Computed values

hcp elemental magnesium
functional: vdW-DF-cx
remark: without LO-TO splitting
highest phonon wavenumber at q = 0 (without LO–TO splitting): 245 cm^-1
lab value: highest zone-centre phonon 7.23 THz (hcp, 290 K, Γ3+ mode, from force-constant fit to measured phonon data)